r²SCAN run on PdV3S6 [P-1] finished: nearest neighbours (V–S) = 2.28 Å, nearest neighbours (Pd–S) = 2.42 Å